According to HSE06, RhNi3 in I4/mmm (remark: doubtful: the cell isn't fully relaxed) has a mean atomic volume of 12 Å^3/atom.